Simulation summary

Crystal; Space group; Functional; Remark; B0 [GPa]; experimental value
Mg3CdHgSeTe4; Cm; PET-OMAD-S (machine-learned potential); -; 38; -
Pd6AgAu3In2; Cm; PET-MAD-S 1.6 (machine-learned potential); -; 127; -
ZnTl2SiP4; I-42m; MACE-MPA-0+D3(BJ) (machine-learned potential); -; 81; -
YIn2BiSeS3; Pm; PET-OMAD-S (machine-learned potential); -; 40; -
AuZn3 intermetallic; Pm-3m; HISS; -; 107; -
cesium rubidium indium iodide (Cs2RbInI4); P2/m; DFT-PBEsol; -; 12; -
strontium lutetium iron oxide (Sr2LuFeO6); Fm-3m; MACE-MPA-0 (machine-learned potential); not the ground state; 121; -
ScAl5N6; P-4m2; PET-MAD-S 1.6 (machine-learned potential); -; 185; -
chalcopyrite copper indium ditelluride; -; DFT-PBEsol; -; 51; bulk modulus 45.4 GPa (chalcopyrite)
Pt4I3Br5; P1; DFT-PBEsol; -; 11; -
Cs2ZnO2; I4/mmm; PET-OMat-S (machine-learned potential); -; 20; -
MgHg2ZnTeS3; Cm; DFT-PBEsol; -; 56; -
AgCuGa intermetallic; Cc; PET-OMat-S (machine-learned potential); -; 91; -
BaSrAu4; Immm; MACE-MPA-0 (machine-learned potential); -; 44; -
barium zirconium palladium oxide (Ba2ZrPdO6); Fm-3m; MACE-MPA-0+D3(BJ) (machine-learned potential); -; 141; -
cadmium nickel oxide (Cd5NiO6); C2/m; DFT-PBEsol; -; 151; -